DFT results

compound; case; functional; remark; mean Born dynamical charge of titanium in the a direction [e]; mean Ti BEC along b [e]; site-averaged BEC of Ti along c [e]; mean Born dynamical charge of oxygen in the a direction [e]; mean O BEC along b [e]; site-averaged BEC of O along c [e]
CaTiO3 perovskite with 2 Na on Ca sites and 1 oxygen vacancy per 8 f.u.; lowest-energy configuration found, zero stress, space group P1, pseudocubic axes with a ≤ b ≤ c; PBEsol on r2SCAN+rVV10 geometries; not checked against measurements; 6.64; 6.41; 6.08; -3.03; -2.95; -2.86
anatase TiO2 with 1 O replaced by S in a supercell of 16 formula units; stress-free, space group P1, the ideal anatase cell's axes a ≤ b; PBEsol on r2SCAN+rVV10 geometries; "not checked against measurements; functionals give different space groups"; 6.32; 6.39; 5.69; -3.25; -3.18; -2.89